Simulation summary

When RuCu5 (space group Cmmm) is calculated with PBEsol, the softest optical mode frequency at q = 0 (negative if unstable) is 146.3 cm^-1.

We ran PBEsol on GaIn4LuN6 (space group C2/m, monoclinic) and found that its softest optical mode frequency at q = 0 (negative if unstable) is -33.18 cm^-1.